DFT results

- rhombohedral Ag6Au in R-3m, at 5 GPa: EAM (force field) average volume per atom 17 A^3/atom
- monoclinic ordered Rb0.5Na0.5PbSb0.25As0.75 in Cm: HSE06 hybrid DFT shortest Pb–X distance (X in the first shell) 2.801 Å, maximum first-shell Pb–neighbour separation r_max 2.987 Å
- monoclinic Ag3NiPt2 in C2/m, on the lattice of Pt2NiCu3: r2SCAN meta-GGA ⟨dNN⟩ 2.548 Å, mean Ag-site bond distance (CN = 12) 2.622 Å
- monoclinic C5H5FIN in P2_1/m: r2SCAN+D3(BJ) average volume per atom 14 A^3/atom